r2SCAN with HSE06 band edges gives O vacancy in WO3 in P21/c (site 4e at 0.25 0.18 0.49, in the growth that favours it most) (remark: further charges may be stable) a charge-state +1 formation energy (E_F at the VB maximum) of -1.06 eV and a charge-state 0 formation energy (E_F at the VB maximum) of 2.01 eV.